Calculated properties

Formula	Space group	System	Method	Remark	Result	measured
In1 Ir2 Si1 Sr2	No. 99	-	rev-vdW-DF2	-	D(E) averaged from about 0.4 eV below to about 0.4 eV above EF 0.482 states/eV per atom	-
Al1 La1 Zn1	No. 62	-	vdW-DF3-opt1	-	D(E) averaged from about 0.4 eV below to about 0.4 eV above EF 0.599 states/eV per atom	-
ordered Sr₀.₂Ca₀.₈O	No. 12	phosphorus dopant on an oxygen site (P_O) (next to 4 Ca and 2 Sr), site fraction 1/15	r²SCAN	-	calculated largest Eg near the Fermi energy 1.982 eV; calculated gap between the highest occupied and lowest unoccupied levels 0.497 eV	-
SrWO4	C2/c	Re substituting for W, 1 in 4	r²SCAN	-	ΔE_sub 3.2 eV	-
Ag4Cu2Ni3	Cm	-	r²SCAN	-	average nearest-neighbor distance around Cu (CN = 8) 2.472 Å; average nearest-neighbor distance around Ni (CN = 8) 2.517 Å	-
Cd3 La1 Mg2	No. 38	-	r²SCAN	-	crystal density 5.875 g/cc; mean nearest-neighbour (NN) spacing 3.043 Å; cell parameter a 4.921 Å; unit-cell parameter b 4.856 Å; unit-cell parameter c 12.41 Å; average nearest-neighbor distance around La (CN = 14) 3.444 Å	-
ordered In₀.₃₇₅Ga₀.₆₂₅P₀.₅As₀.₅	No. 8	-	HSE06	-	volume 24 Å^3/atom	-
Ca1 I1 N1 Sr1	No. 187	neutral vacancy on the iodine sublattice (V_I) (next to 6 Sr), simulation box of 32 atoms	PBEsol	doubtful: the moment doesn't fit the electron count, so bands are partly filled on this k-mesh	net spin magnetization integrated over the cell 0.778 μB; max. atomic spin moment ms 0.013 μB	-
Ca6 Mg2 N1	No. 225	neutral vacancy on the nitrogen sublattice (V_N), simulation box of 36 atoms	HSEsol	-	D(E) averaged from about 0.4 eV below to about 0.4 eV above EF 0.665 states/eV per atom	-
WIr3	Pm-3m	neutral O interstitial, 32-atom cell, W-rich	HSE06	doubtful: it includes the strain energy of another functional's geometry	E_form 2.6 eV	-
LuSeO3Cl	Pnma	(010) surface, 3.4 Å film	HISS	-	ionization potential 8.6 eV	-
Mn2 Sb1 Ti1	No. 225	(110) surface plane, thickness t = 6.4 Å	r²SCAN	doubtful	D(E) averaged from about 0.2 eV below to about 0.2 eV above EF 0.457 states/eV per atom; spin polarization near EF -36.15 %; max. atomic spin moment ms 3.873 μB	-
Gd1 Mg3	No. 225	calcium dopant on a gadolinium site (Ca_Gd), site fraction 1/8	PBEsol	not the ground state	cell parameter a 7.293 Å; ⟨d⟩ from the doped site to its 8 NNs 3.165 Å; ΔV_atom/V_atom 0.567 %	-
CaAs2	P21/m	(010) surface, 9.4 Å film	BLYP+D3(BJ)	doubtful: it includes the strain energy of another functional's geometry	surface energy γ 1.2 J/m2	-
PtPd5	P-6m2	Ag substituting for Pd (site 2 of 3), 1 in 45	r2SCAN+rVV10	doubtful: it includes the strain energy of another functional's geometry	ΔE_sub -0.1 eV	-
Mo4Cr3	I4/mmm	(100) surface, 7.5 Å film	r²SCAN	-	work function Φ 4.0 eV	-
MgLi2SiSe3S	Cm	-	PET-OMat-S (machine-learned potential)	-	volume 23 Å^3/atom	-
Co1 Sn4	No. 142	(001) surface plane, thickness t = 11.5 Å	r²SCAN	-	surface energy γ 0.6 J/m2	-
MgSnSi2O6	R3	sheet, 3 layers	r2SCAN+rVV10	doubtful	ionization potential 2.6 eV	-
Al1 Hf6 Mo1	No. 139	(100) surface plane, thickness t = 6.8 Å	PBEsol	-	D(E) averaged from about 0.2 eV below to about 0.2 eV above EF 0.991 states/eV per atom	-
Cu3 Sn1	No. 194	molybdenum dopant on a tin site (Mo_Sn), site fraction 1/6	rMS-RPBEl	doubtful: it includes the strain energy of another functional's geometry	ΔE_sub 2.3 eV	-
Rb2 Se4 Sn2 Sr1	No. 12	(010) surface plane, thickness t = 8.4 Å	HSE12s	-	calculated band-gap energy 1.8 eV	-
Cu12 Nb2 Ti1	No. 87	-	PET-OMat-S (machine-learned potential)	-	Debye characteristic temperature from elastic data 256.2 K	-
ordered Hf₀.₆Zr₀.₄S₁.₈Se₀.₂	No. 156	-	r2SCAN+D3(BJ)	-	cell parameter a 3.658 Å; unit-cell parameter c 29.48 Å	-
chalcopyrite CdSiAs₂	-	palladium dopant on a cadmium site (Pd_Cd), site fraction 1/10	DD-PBE0	-	calculated largest Eg near the Fermi energy 0.670 eV; calculated gap between the highest occupied and lowest unoccupied levels 0.670 eV	undoped CdSiAs2 (chalcopyrite, I-42d): band gap 1.55 eV (298 K, direct)
F1 Lu1 O3 Se1	No. 11	(010) surface plane, thickness t = 6.9 Å	r²SCAN	-	ionization potential 7.0 eV	-
Ge2 Ti2 V1	No. 127	(101) surface plane, thickness t = 6.2 Å	r²SCAN	-	D(E) averaged from about 0.2 eV below to about 0.2 eV above EF 0.908 states/eV per atom	-
NiAs-type AlP	P63/mmc	Se substituting for P, 1 in 18	r2SCAN+D3(BJ)	doubtful: it includes the strain energy of another functional's geometry	ΔE_sub -0.8 eV	-
Ni2 Ti3 W1	No. 123	(110) surface plane, thickness t = 6.6 Å	HSE06	doubtful: it includes the strain energy of another functional's geometry	surface energy γ 2.3 J/m2	-
α-Sn	No. 227	substitutional hafnium (Hf_Sn), site fraction 1/32	OFR2	-	D(E) averaged from about 0.4 eV below to about 0.4 eV above EF 0.104 states/eV per atom	-
Au2 Ga1 Zr1	No. 225	(110) surface plane, thickness t = 9.3 Å	HISS	doubtful: it includes the strain energy of another functional's geometry	surface energy γ 1.3 J/m2	-
ordered BaAg₂Sn₀.₅Ge₁.₅	No. 115	-	r²SCAN	-	D(E) averaged from about 0.4 eV below to about 0.4 eV above EF 0.482 states/eV per atom	-